DFT results

## one Pt atom on suspended single-layer 1H-TaS2 with two vertically aligned S vacancies, one per face
RPBE on rev-vdW-DF2 geometries results
remark: the same calculation in r2SCAN+rVV10 missed its lab check
binding energy at the global-minimum site with respect to the free atom, positive if bound: 5.94 eV
saddle-point energy for permeation relative to the free atom: -4.69 eV
energy of the most strongly bound site measured from the adatom state on the pristine sheet: -2.86 eV
transition-state energy of through-layer migration, adatom on the pristine layer as reference: -1.61 eV

## a CuInP2S6-type monolayer of CuInP2S6, at +1% biaxial strain, relaxed from a polar start, dipole pointing up
HSE06 on r²SCAN+rVV10 geometries results
remark: not checked against measurements
out-of-plane polarization P_2D (positive upward): 4.430 pC/m
ΔV (vacuum above minus vacuum below): 0.500 V

## initially bare Ru(0001), after adsorbing 1.3 H per nm², removal of one surface atom as Ru(g), 0.76 nm² cell
rev-vdW-DF2//r²SCAN+rVV10 results
remark: not checked against measurements; an upper bound
energy cost of removal at the easiest site found, with any ligands abstracted from the surface: 8.75 eV

## gas-phase reaction Pb(OH)⁺ → Pb + OH⁺
ωB97M-V//ωB97X-D3(BJ) results
remark: not checked against measurements; an atom's spin-orbit lowering may be too small
energy change on dissociation at 0 K: 8.83 eV

## hydroxylated monoclinic ZrO2 (-111) surface with a bridging OH density of 4.5 nm⁻², reaction C4H12NOSi* + H2 → C4H13NOSi + H* at a full inhibitor layer of bis(dimethylamino)dimethylsilane (bound by SiMe2(NMe2)2 + H* → SiC4H12N* + C2H7N; 2.3 per nm²), lateral cell area 1.33 nm², under 10 Pa of gas
transition-state theory on rev-vdW-DF2//r²SCAN+rVV10 results
remark: r2SCAN+rVV10 missed its lab check on layers' densities and losses; a higher saddle may lie on the way; with estimated vibrations
Arrhenius Ea of the reaction from the adsorbed state at 250 °C: 1.63 eV
log10 of the rate constant from the adsorbed state in s⁻¹ at 250 °C: -4.2
log10(k_rev/s⁻¹) at 250 °C: 13.0
lg of the reactive collision probability at the surface at 250 °C: -20.1

## Al-terminated CsCl-type NiAl(100) with 6.9 N atoms per nm², deposited at random and annealed, mean over 2 configurations, 131 Å² surface unit cell
DFT (r2SCAN) results
mean Al-N bond length between added atoms and substrate: 1.98 Å
mean Ni-N bond length between added atoms and substrate: 2.10 Å

## SrTiO3 (perovskite, 4 f.u. cell, 1 Hf in place of Ti), (001) film commensurately strained to LaNiO3, P4 symmetry, pseudocubic coordinates with a ≤ b
r²SCAN+rVV10 results
remark: not checked against measurements; for one orientation of the dopants; omits the quantum motion that keeps real SrTiO3 non-polar; includes local shifts around the defects
mean polar displacement Δ_Ti along a: 0.000 Å
avg. Ti polar shift ∥ b: 0.000 Å
average polar shift of Ti in the c direction: 0.125 Å

## silicon (Fd-3m, #227), Sb on Si's site at the extrinsic stacking fault on (111), q = 0, incl. its charge carrier as under heavy doping, this site minus the bulk site
HSE06 on r²SCAN geometries (VASP) results
remark: not checked against measurements; the cell has little or no gap
E_site at d = 1.2 Å from the fault center (cubic layer): 0.002 eV
site energy ΔE in a hexagonal (ABA) stacking environment, 2.0 Å from the central plane of the planar defect: -0.028 eV
site energy ΔE in a hexagonal (ABA) stacking environment, 4.3 Å from the central plane of the planar defect: -0.032 eV

## amorphous Si3N4 with 4.3×10¹⁴ cm⁻² NH2 and 4.3×10¹⁴ cm⁻² NH, reaction [C5H7O2]* + HfCpCl3 → Cl* + [C5H7O2]Hf(C5H5)Cl2 (HfCpCl3 = trichloro(cyclopentadienyl)hafnium) at a full inhibitor layer of acetylacetone (enol) (bound by Hacac + NH2* → C5H7O2* + NH3; 3.4 per nm²), less one molecule per cell,, lateral cell area 1.16 nm², under 10 Pa of gas
transition-state theory on rev-vdW-DF2//r²SCAN+rVV10 results
remark: not checked against measurements; its edge-sharing tetrahedra may be unusually reactive; one patch of a glass that a learned potential made; the slab has a lower form; with estimated vibrations
log10 of the net turnover frequency in s⁻¹ at 150 °C, neglecting competing reactions: -20.9
log10 of the net turnover frequency in s⁻¹ at 250 °C, neglecting competing reactions: -17.6
log10 of the net turnover frequency in s⁻¹ at 350 °C, neglecting competing reactions: -15.4

## the reaction TaCl* + H* → Ta* + HCl* on N-terminated ε-TaN(10-11)
r²SCAN+rVV10//rev-vdW-DF2 results
remark: the same calculation in rev-vdW-DF2 missed its lab check; freeing the products takes more than this barrier; only an estimate, as no saddle converged; a reactant or product has no intact minimum
activation barrier with respect to the separately adsorbed reactants: 3.91 eV

## amorphous In-Ga-Zn-O (In:Ga:Zn = 2:2:1), O atom (neighbours Ga at 1.88 Å (which has 4 O), In at 2.09 Å (5 O), In at 2.18 Å (6 O)), undefected host, quenched structure no. 1
LAK ΔSCF on r²SCAN geometries results
remark: not checked against measurements; a learned potential made the glass
XPS chemical shift ΔEb of the O 1s level relative to its mean in the defect-free film: 0.22 eV

## gaseous SnH2(vinyl)⁻, anion of: dihydrido(vinyl)tin
ωB97M-V//ωB97X-D3(BJ) results
ground-state multiplicity: 1